Simulation summary

We ran PBEsol on orthorhombic Zn3Cu2PdSc2Hf (Amm2, No. 38) and found that its mean nearest-neighbour (NN) distance of scandium for a coordination number of 13 is 2.920 Å.